Calculated properties

Task: estimate the HSE06 with spin-orbit coupling where it matters, averaged at 300 K, over all directions result for ZnIn4P4S in R3m (carriers: holes).
Answer: ⟨m_h*⟩ (HSE06) 0.68 m₀

Task: estimate the r²SCAN result for V3Te in Pm-3n.
Answer: magnetic moment per atom 0.0 μB per atom